Simulation summary

HSE06//r²SCAN+rVV10 run on hydroxylated m-ZrO2 (001) surface, bridging OH density 7.5 nm⁻², following replacement of 7.5 OH nm⁻² by Cl, reaction OH(surface) + 1/2 Cl2(g) → Cl(surface) + 1/2 O2(g) + 1/2 H2(g), 1.07 nm^2 surface supercell (remark: not checked against measurements) finished: ΔEr averaged over coverage from 0 to this value = 1.77 eV
HSE06 on r²SCAN geometries run on amorphous Ga-Zn oxide (Ga:Zn = 1:5), Zn atom (bonded to 4 O; 3.93 Å from the defect) (the lower in coupling of 2 such) at an O vacancy holding one H (charge +1; as H on metal; the missing O was bonded to 1 Ga and 3 Zn; nearest metals Zn at 1.7 Å, Zn at 2.1 Å, Zn at 2.2 Å, Ga at 3.0 Å and Zn at 3.4 Å) (remark: such values missed their lab check; a learned potential made the glass) finished: C_Q(⁶⁷Zn) = -16.6 MHz
r²SCAN on HSE06 geometries run on 4H-SiC [P63mc], Ga on Si's site next to a vacancy of C, 4H polytype, charge 0, spin 1/2, on the hexagonal site of Si and the quasi-cubic site of C, about Cs symmetry, nucleus: Si with 4 C at 1.88 to 1.91 Å, 3.05 Å from the atom with the most spin finished: net unpaired spin inside the atomic Voronoi polyhedron = 0.015 electrons
r²SCAN + a Boltzmann size-effect model run on AlLuSi [Cmcm, no. 63], J ∥ [001] on (100), single crystal, Fuchs-Sondheimer-type diffuse surfaces with p = 0 (remark: not checked against measurements; its bulk resistivity comes from a calculation that missed its lab check) finished: resistivity at 295 K for a film thickness of 5 nm = 41.7 μΩ·cm, resistivity at 295 K for a film thickness of 10 nm = 28.2 μΩ·cm, resistivity at 295 K for a film thickness of 20 nm = 20.7 μΩ·cm